First-principles data

Compound  Space group  Case  Functional  Remark  Result
Co  P63/mmc  in biaxial tension in (0001), equal strains in the plane, free along its normal  PBEsol  -  magnetic moment per 2-atom cell at 0% biaxial strain 3.14 μ_B; magnetic moment per 2-atom cell at 0.8% biaxial strain 3.15 μ_B; magnetic moment per 2-atom cell at 2% biaxial strain 3.17 μ_B; magnetic moment per 2-atom cell at 4% biaxial strain 3.19 μ_B; magnetic moment per 2-atom cell at 6% biaxial strain 3.23 μ_B; magnetic moment per 2-atom cell at 8% biaxial strain 3.27 μ_B
AlN  P63mc  ordered alloy with C on 1 of 8 N sites, wurtzite structure, neutral Al8N7C cell of symmetry Cm, in tension along [0001], other stresses relaxed  r²SCAN  the structure may change to another form before the highest stress; the cell distorts with no load, and only one orientation of that was followed  magnetic moment per 16-atom cell at 5.9% tensile strain 1 μ_B; magnetic moment per 16-atom cell at 8.4% tensile strain 1 μ_B; magnetic moment per 16-atom cell at 10.9% tensile strain 1 μ_B; magnetic moment per 16-atom cell at 13.4% tensile strain 1 μ_B; magnetic moment per 16-atom cell at 15.9% tensile strain 1 μ_B
CoFe  Pm-3m  in shear on (112) along [-1-11], other stresses relaxed  PBEsol  -  total magnetization per 2-atom cell under 0% shear strain 4.46 μ_B; total magnetization per 2-atom cell under 1.4% shear strain 4.46 μ_B; total magnetization per 2-atom cell under 3.5% shear strain 4.45 μ_B; total magnetization per 2-atom cell under 7% shear strain 4.44 μ_B; total magnetization per 2-atom cell under 10.5% shear strain 4.41 μ_B; total magnetization per 2-atom cell under 14% shear strain 4.37 μ_B
cubic iron  Im-3m  stretched along [110], otherwise unconstrained  PBEsol  past the first instability in PBEsol  magnetic moment per 1-atom cell at 15% tensile strain 2.3 μ_B; magnetic moment per 1-atom cell at 17.5% tensile strain 2.35 μ_B; magnetic moment per 1-atom cell at 20% tensile strain 2.4 μ_B; magnetic moment per 1-atom cell at 22.5% tensile strain 2.43 μ_B; magnetic moment per 1-atom cell at 25% tensile strain 2.45 μ_B; magnetic moment per 1-atom cell at 27.5% tensile strain 2.47 μ_B